Calculated properties

Within PET-MAD-S 1.6 (machine-learned potential), cubic CaSiCl₆ in Fm3̄m is found to have a heat of formation of -1.6 eV/atom.